Computed values

HfTa3C4 [No. 221], phosphorus-on-carbon substitution (PC) (next to 2 Hf and 4 Ta), 1/16 substitution / PW91 (remark: doubtful: it includes the strain energy of another functional's geometry) / substitution energy 1.78 eV
Ti2CN [No. 166], fluorine-on-nitrogen substitution (FN), 1/7 substitution / PBEsol / substitution energy -0.64 eV
Bi3SbSe3Te3, titanium-on-bismuth substitution (TiBi) (site 1 of 3) in a sheet, 1/6 substitution / SevenNet-l3i5 (machine-learned potential) / substitution energy -1.59 eV
RbLaS2 [R-3m], Lu substituting for La, 1 in 7 / PET-OMat-S (machine-learned potential) / substitution energy 0.42 eV